Simulation summary

Task: estimate the DFT (PBEsol) result for monolayer GeS in the SnS structure (at +4% strain along the zigzag axis with the other axis held, relaxed from a polar start) (remark: not checked against measurements).
Answer: calculated band gap 1.48 eV